When inverse Heusler FeGaTi2 is calculated with r2SCAN meta-GGA, the D(E) averaged from about 0.2 eV below to about 0.2 eV above EF is 1.642 states/eV per atom and the ⟨vF⟩ is 1.526 10⁵ m/s.